Calculated properties

PET-OMat-S (machine-learned potential) predicts that MgZrCo2 [Fm-3m] has a formation energy of -0.19 eV per atom.
r²SCAN predicts that neutral aluminum on the gallium site (Al_Ga) in a sheet of GaAlSe3 (60-atom cell) has a distance between the outermost atomic planes of 7.194 Å, an avg. 1NN radial relaxation around the defect (+ outward, − inward) of -0.015 Å and a largest displacement of a host atom of 0.041 Å.